crystal, case, functional, isotropic ¹³C hyperfine coupling a [MHz], axial ¹³C hyperfine coupling b (A∥ = a + 2b) [MHz], net spin on the atom (in its Voronoi cell) [electrons]
4H-silicon carbide, "Cu atom occupying a Si lattice site, 4H polytype, charge +1, spin 1, on the hexagonal site of Si, about C1 symmetry, nucleus: C with 3 Si at 1.87 to 1.90 Å and 1 Cu at 2.00 Å, 3.3 Å from the atom with the most spin", PBEsol on HSE06 geometries, 9.45, 7.68, 0.185
cubic diamond (carbon), "vacancy–O complex (V_{C}–O_{C}), charge -2, spin 1, about Cs symmetry, nucleus: C with 3 C at 1.49 to 1.50 Å, 2.69 Å from the atom with the most spin, mean of 2 alike", DD-PBE0 on HSE06 geometries, 132, 26.5, 0.498